Computed values

| Formula | Symmetry | Case | Theory | Result |
|---|---|---|---|---|
| MgPtNiIn | F4̄3m, No. 216 | - | optB88-vdW | DOS within ~0.2 eV of EF 0.525 states/eV per atom; mean Fermi velocity ⟨vF⟩ 6.658 10⁵ m/s |
| WNI | - | 2D form | PBEsol+U | DOS within ~0.2 eV of EF 0.519 states/eV per atom |